Computed values

We ran DFT (LDA) on polar orthorhombic (Pca21) Hf0.5Zr0.5O2 with Ba on 3.12% of the cation sites and compensating vacancies on 1.56% of the O sites ((111) film at 0% biaxial strain, one quasi-random Zr16Hf15BaO63 cell, single domain, axis 1 the long one and 3 along the polarization as counted from fluorite) (remark: not checked against measurements) and found that its piezoelectric constant e33 is -1.69 C/m², its piezoelectric constant e31 is -1.19 C/m², its piezoelectric constant e32 is -1.70 C/m², its piezoelectric constant e15 is -0.17 C/m² and its piezoelectric constant e24 is 0.66 C/m².

We ran DFT-r2SCAN on an O atom (bonded to 1 In and 3 Zn; 3.26 Å from the defect) at interstitial H (charge -1; as H on metal; nearest metals In at 1.9 Å, Ga at 2.0 Å, Zn at 2.6 Å, Ga at 3.1 Å and Zn at 3.4 Å) in InGaZnO4 in the amorphous state (remark: not checked against measurements; a learned potential made the glass; usually not the lowest form at this charge; without the cell's charged background, about 0.2 eV higher per unit of positive charge; with the core hole its sign may differ) and found that its initial-state O 1s binding-energy shift (relative to its element's mean in the defect-free film) is 0.04 eV and its initial-state O 1s binding-energy shift (relative to the same atom without the defect) is -0.04 eV.

We ran DFT-r2SCAN on an O atom (bonded to 3 In; 2.81 Å from the defect) at interstitial H (charge +1; as a hydroxyl; nearest metals In at 2.6 Å, Zn at 2.6 Å, In at 2.7 Å, In at 2.8 Å and Ga at 3.2 Å) in amorphous In-Ga-Zn oxide (In:Ga:Zn = 4:1:1) (remark: such values missed their lab check; a learned potential made the glass) and found that its quadrupole coupling C_Q of ¹⁷O is 6.04 MHz and its field-gradient asymmetry η is 0.60.

We ran r2SCAN+rVV10 on the reaction Si-N + HF → Si-F + H-N of one molecule with one Si-N bond in Si3N4 in the amorphous state (bare site, one typical 1.74 Å bond, target Si with 4 N neighbors, leaving N with 3 Si neighbors, angles to the bond 109° and 130°) (remark: a learned potential made the glass) and found that its Bader charge of the attacked Si is 3.10 e and its Bader charge of the leaving N is -2.32 e.